DFT results

Au₂CS₃ (P2₁/m) by rVV10 (remark: without LO-TO splitting) -> ω_max(Γ) 894 cm^-1
ordered In₀.₂₅Al₀.₇₅P₀.₅Sb₀.₅ (Cm), +1% biaxial strain in the (001) plane by DFT (PBEsol) -> lowest ω_opt(Γ) (< 0 if imaginary) 51.02 cm^-1